First-principles data

Formula & Space group & System & Method & Remark & Result \\
\hline
Cu$_2$O$_3$Sr & Cmmm & substitutional scandium on the copper site (ScCu), 1 out of 12 & BEEF-vdW & - & density of states within about 0.4 eV of the Fermi level 0.311 states/eV per atom \\
ditungsten boride (W$_2$B) & I4/mcm & substitutional strontium on the tungsten site (SrW), 1 out of 16 & HSE06 & - & density of states within about 0.4 eV of the Fermi level 0.388 states/eV per atom \\
Bi$_3$Ga$_3$Y$_{10}$ & P$\bar{6}$2m & substitutional lutetium on the yttrium site (LuY) (next to 3 Bi, 2 Ga and 10 Y), 1 out of 20 & PBEsol & - & density of states within about 0.4 eV of the Fermi level 0.784 states/eV per atom \\
Ag$_3$BaSb$_2$ & P$\bar{1}$ & neutral nitrogen interstitial ($\mathrm{N_{i}}$), 24-atom simulation cell & r2SCAN & - & density of states within about 0.4 eV of the Fermi level 0.214 states/eV per atom \\
CoCrIr$_2$ & P4/mmm & - & BLYP & doubtful & density of states within about 0.4 eV of the Fermi level 1.048 states/eV per atom; spin polarisation near the Fermi level 37.63 %; largest spin moment on one atom 1.747 μB \\
CaMg3Al8 & P3m1 & neutral Al vacancy (site 3 of 4), 36-atom cell & SCAN+rVV10 & - & density of states within about 0.4 eV of the Fermi level 0.428 states/eV per atom \\
CaLa$_4$Te$_5$ & I4/mmm & - & r2SCAN & - & density of states within about 0.4 eV of the Fermi level 0.595 states/eV per atom \\
niobium monocarbide (NbC) & P6$_3$/mmc & substitutional tantalum on the niobium site (TaNb) (site 1 of 2), 1 out of 24 & r2SCAN+SOC & - & density of states within about 0.4 eV of the Fermi level 0.370 states/eV per atom \\
SrCa5Ag6 & P2/m & neutral Sr-on-Ca antisite (site 2 of 3), 24-atom cell & BLYP & - & density of states within about 0.4 eV of the Fermi level 0.694 states/eV per atom \\
Mo$_3$Nb$_2$Se$_{10}$ & - & substitutional iron on the niobium site (FeNb) (site 2 of 2) in a sheet, 1 out of 4 & r2SCAN & - & density of states within about 0.4 eV of the Fermi level 0.141 states/eV per atom; spin polarisation near the Fermi level -7.21 %; net spin moment of the cell 1 μB; largest spin moment on one atom 0.732 μB \\
Au$_3$In$_2$Sn & P2$_1$/m & - & HSE03 & - & density of states within about 0.4 eV of the Fermi level 0.282 states/eV per atom \\
FeHfPd$_6$ & P6$_3$/mmc & - & rev-vdW-DF2 & - & density of states within about 0.4 eV of the Fermi level 0.648 states/eV per atom; spin polarisation near the Fermi level -31.42 %; largest spin moment on one atom 3.279 μB \\